First-principles data

Compound & Space group & System & Functional & Remark & Highest optical phonon frequency at Γ [cm-1] \\
\hline
TaNbC2 & P-6m2 & at 10 GPa & PET-OMAD-S (machine-learned potential) & without LO-TO splitting & 769 \\
intermetallic TiPdNi$_4$ & F$\bar{4}$3m, #216 & - & PET-OMat-S (machine-learned potential) & without LO-TO splitting & 412 \\
silver iron manganese selenide AgFe$_4$MnSe$_8$ & F$\bar{4}$3m, #216 & - & PET-OMat-S (machine-learned potential) & not the ground state; without LO-TO splitting & 249 \\
Co8Mn3FeGa4 & Pm-3m & - & SevenNet-0 (machine-learned potential) & without LO-TO splitting & 258 \\